Compound & Space group & Case & Theory & Néel temperature from energy mapping [K] \\
\hline
orthorhombic LiCrTcO4 & Cmc21, orthorhombic & transition: Néel & r2SCAN+U fit to orders, Monte Carlo & 80 \\